With r2SCAN+SOC, we obtain for monoclinic Bi3CuS5 (space group #12) (remark: The undoped crystal's own electrons and holes change the coefficient by 10 μV/K or more up to 10¹⁹ per cm³ at 300 K, up to 10²⁰ at 600 K and up to 10²⁰ at 900 K, and the second set's often at heavier doping and lower temperature too. Those values, of which some even have their sign reversed, hang on the gap, and on giving electrons and holes the same relaxation time. r2SCAN usually makes a gap too narrow. HSE06 gives these bands a gap of 0.38 eV) an undoped σ/τ along the least conducting axis at room temperature of 0.14 ×10¹⁸ per Ω m s, an undoped σ/τ along the least conducting axis at 600 K of 0.52 ×10¹⁸ per Ω m s and an undoped σ/τ along the least conducting axis at 900 K of 0.89 ×10¹⁸ per Ω m s.